First-principles data

Q: What does optB88-vdW//rev-vdW-DF2 give for the reaction Me-amd* + O* → CH3NC(CH2)NCH3* + OH* on Ru(10-11) (Me-amd: N,N'-dimethylacetamidinate) (remark: not checked against measurements)?
A: The reaction energy (each species adsorbed separately) is 0.49 eV.

Task: estimate the rev-vdW-DF2 result for the reaction Al(N(CH3)3)* → Al* + N(CH3)3* on Mo(110) (remark: this method puts whole depositions too far uphill).
Answer: reaction energy (each species adsorbed separately) 0.26 eV